{"formula": "Bi3O3S", "sg": "R-3", "xc": "r2SCAN meta-GGA", "DOS at the Fermi level [per eV per atom]": 0.25}
{"formula": "Sr4IrIn", "sg": "C2/c", "xc": "r2SCAN meta-GGA", "EFG tensor eigenvalue Vzz for In [×10²¹ V/m²]": -6.86, "(Vxx − Vyy)/Vzz at the In site": 0.76, "In quadrupolar coupling magnitude [MHz]": 128, "highest-frequency In NQR line [MHz]": 20.3}